H1 O2 Ti1 (R3m) was studied in DFT (r2SCAN), where its magnetization M equals 0.25 Bohr magnetons per atom.